Calculated properties

## (101) surface of α-cristobalite SiO₂ with 4.9 Q³ silanols per nm², reaction O-H* + BCl3 + H2O → O-BCl2* + HCl + H2O (first ligand exchange), 1.63 nm² surface cell
rev-vdW-DF2//r2SCAN+rVV10 results
remark: r2SCAN+rVV10 missed its lab check on barriers
activation barrier from an intermediate: 0.53 eV
E_TS relative to the separated reactants: -1.29 eV
ΔE‡_rev (from an intermediate): 0.48 eV
overall barrier height including desorption, max(E_j − E_i) over all states i and later states j: 1.23 eV